formula; symmetry; measured; method; result
WAlCAs; P3m1; -; GGA-PBEsol; "density 7.793 g/cm³; mean distance to the nearest neighbour 2.135 Å; lattice constant a 3.578 Å; lattice constant c 5.723 Å; mean distance from the As site to its 4 nearest neighbours 2.441 Å"
Ba2Ag2PBi; P-6m2; -; GGA-PBEsol; "density 7.055 g/cm³; mean distance to the nearest neighbour 2.955 Å; lattice constant a 4.708 Å; mean distance from the Bi site to its 3 nearest neighbours 2.718 Å"
CoFePd; I4mm; -; GGA-PBE; "density 9.424 g/cm³; mean distance to the nearest neighbour 2.479 Å"
NdB₆; Pm-3m; density = 4.93 g/cm³ (cubic, 298 K), a = 4.129 Å (CaB6 type, single crystal, X-ray diffraction); GGA-PBE; "density 4.890 g/cm³; mean distance to the nearest neighbour 1.854 Å; lattice constant a 4.141 Å; mean distance from the Nd site to its 24 nearest neighbours 3.043 Å"
FeBa₂TeO₆; Fm-3m; -; GGA-PBEsol; "density 6.749 g/cm³; mean distance to the nearest neighbour 2.207 Å; lattice constant a 8.170 Å; mean distance from the Ba site to its 12 nearest neighbours 2.888 Å"
Mo₂NbN₃; P-3m1; -; GGA-PBEsol; "density 8.997 g/cm³; mean distance to the nearest neighbour 2.171 Å; lattice constant a 2.856 Å; lattice constant c 17.08 Å; mean distance from the Nb site to its 6 nearest neighbours 2.203 Å"
AlSc₂Y₃N₆; Cm; -; GGA-PBEsol; "density 5.250 g/cm³; mean distance to the nearest neighbour 2.228 Å; lattice constant a 16.83 Å; lattice constant b 3.248 Å; lattice constant c 5.719 Å; β of the conventional cell 108.8 °"
AlAgCs₂I₆; P4/mmm; -; GGA-PBE; "density 4.644 g/cm³; mean distance to the nearest neighbour 3.084 Å; lattice constant a 5.879 Å; lattice constant c 12.02 Å; mean distance from the Ag site to its 6 nearest neighbours 3.072 Å"
InAgS₂; P3m1; InAgS2 (chalcopyrite, I-42d): density = 5 g/cm³ (X-ray); GGA-PBEsol; "density 4.938 g/cm³; mean distance to the nearest neighbour 2.453 Å; lattice constant a 4.089 Å; lattice constant c 6.660 Å; shortest distance from Ag to another atom 2.447 Å"
Nb₂CaPbO₆; P4/mmm; -; GGA-PBEsol; "density 6.821 g/cm³; mean distance to the nearest neighbour 2.167 Å; lattice constant a 5.671 Å; lattice constant c 4.004 Å; mean distance from the Nb site to its 6 nearest neighbours 2.004 Å"
TiWTe₄; Cm; -; rev-vdW-DF2; "density 7.947 g/cm³; mean distance to the nearest neighbour 2.746 Å; lattice constant a 13.74 Å; lattice constant b 3.608 Å; lattice constant c 6.337 Å; β of the conventional cell 99.25 °"
CoMgO₂; R-3m; -; GGA-PBEsol; "density 5.216 g/cm³; mean distance to the nearest neighbour 2.083 Å; lattice constant a 2.941 Å; lattice constant c 14.70 Å; mean distance from the Co site to its 6 nearest neighbours 2.115 Å"